Calculated properties

Compound	Symmetry	Case	Method	Result
Heusler LiPd2Ge	Fm-3m	V_Ge[0], 32-atom cell, from the pure elements	r2SCAN	defect formation energy 2.05 eV
Y3GaO6	R3	-	PBEsol	shear modulus (Hill average) 61.16 GPa; Young's modulus (Hill average) 161.7 GPa; highest zone-centre vibration of the computed cell 607.0 cm⁻¹; energy of mixing from Y2O3 and Ga2O3 in the R-3c structure 53.54 meV/atom; Poisson's ratio (Hill average) 0.322; longitudinal speed of sound in a polycrystal 6.483 km/s